First-principles data

When a neutral Sb vacancy in YCu2Sb2S2O4 (I4/mmm) (44-atom cell) is calculated with HISS, the density of states within about 0.4 eV of the Fermi level is 0.229 states/eV per atom.